Computed values

Crystal  Space group  Case  Theory  Remark  Result
Y3PdNiCuGa3  P-6  on the lattice of Y3PdNiCuAl3  AM05  -  density of states within about 0.2 eV of the Fermi level 0.715 states/eV per atom
Mg$_{4}$PbS$_{3}$Se$_{2}$  Imm2, orthorhombic  -  PET-MAD-S 1.6 (machine-learned potential)  -  lowest optical phonon at the zone centre (negative if imaginary) -26.72 cm⁻¹
Hf$_{3}$Si$_{3}$N$_{8}$  C2, monoclinic  (001) biaxial strain, ε = +0.5%  PBEsol  -  volume 11.6 Å³ per atom
intermetallic NbMoPtAl$_{5}$  Pmm2, orthorhombic  -  r2SCAN  -  density 7.037 g/cm³; mean distance to the nearest neighbour 2.654 Å; lattice constant a 3.695 Å; lattice constant b 3.788 Å; lattice constant c 8.749 Å; mean distance from the Pt site to its 12 nearest neighbours 2.775 Å
La2InGa  P4/mmm  -  r2SCAN  -  volume 28.8 Å³ per atom
intermetallic Au$_{4}$Pb  I4/mmm, tetragonal  -  r2SCAN  -  density of states within about 0.2 eV of the Fermi level 0.312 states/eV per atom
infinite-layer CuCaO$_{2}$  -  +3.6% shear, axes [001] and [100]  LAK  -  density of states within about 0.2 eV of the Fermi level 0.181 states/eV per atom; mean Fermi velocity 6.589 10⁵ m/s; energy relative to the unstrained cell 1.767 meV/atom; shear stress 1.368 GPa
BaSr3SeTe3  Amm2  -2% biaxial strain in the (010) plane  PBEsol  -  hole mass (harmonic mean over directions) 0.362 m_e; energy relative to the unstrained cell 9.478 meV/atom; mean in-plane stress, positive in tension -2.210 GPa
intermetallic Zr$_{3}$Co$_{2}$Cu  P4/mmm, tetragonal  -  r2SCAN  -  calculated band gap 0.00 eV
Y$_{3}$RuTl$_{3}$Ge$_{2}$ (yttrium ruthenium thallium germanide)  P$\bar{6}$2m, hexagonal  -  HSE06  -  calculated band gap 0.00 eV
intermetallic VCu$_{8}$  I4/mmm, tetragonal  -  PET-OMat-S (machine-learned potential)  -  formation energy 0.10 eV per atom
Co3NiSe4S4  C2/m  -  r²SCAN+rVV10  -  formation energy -0.40 eV per atom
LiS  P63/mmc  +1.5% biaxial strain in the (0001) plane  LDA  -  hole mass (harmonic mean over directions) 0.860 m_e
Mg2V2O7  C2/m  -  HSE06  -  calculated smallest direct gap 4.268 eV; hole mass (harmonic mean over directions) 2.124 m_e
La3CuZrS7  P63  +2.4% biaxial strain in the (10-10) plane, other dimensions held  HISS  -  calculated band gap 3.28 eV
BaVS$_{3}$ (barium vanadium sulfide)  Pm$\bar{3}$m, cubic  pressure: 4 GPa  LDA  doubtful  largest spin moment on one atom 0.281 μB
intermetallic Ti$_{2}$ZnGa$_{3}$  Cmmm, orthorhombic  uniaxial [100] strain of -0.5%  PBEsol  -  calculated band gap 0.00 eV
ScSbTe  P4/nmm, tetragonal  -  SCAN+rVV10  -  volume 25.2 Å³ per atom
HfSTe  P3m1, trigonal  -  LDA  -  calculated band gap 0.00 eV
Ti3S3Se2Te  P3m1  on the lattice of Hf3S3Se2Te  PBEsol+DMFT  -  calculated band gap 0.00 eV
intermetallic FeSnAl  I4mm, tetragonal  -  PET-OMat-S (machine-learned potential)  -  bulk modulus 100 GPa
C$_{4}$H$_{8}$N$_{2}$O$_{3}$  P2$_{1}$, monoclinic  pressure: 3 GPa  vdW-DF3-opt1  -  electron effective mass 2.70 electron masses
BaTeCl$_{6}$  C2, monoclinic  -  PET-MAD-S 1.6 (machine-learned potential)  -  volume 30.2 Å³ per atom
InVO$_{4}$ (indium vanadium oxide)  I4$_{1}$/a, tetragonal  +4.5% shear, axes [100] and [001]  PBEsol  doubtful  hole mass (harmonic mean over directions) 1.857 m_e